Calculated properties

RbKAs2F12 in P-1
functional: HSE06@PBE
calculated E$_g$^dir: 7.780 eV